First-principles data

2H-SiC / rev-vdW-DF2 / mean electron effective mass: 0.35 m_e; vs experiment: SiC (α, P63mc): electron mass = 0.6 m_e (averaged effective mass)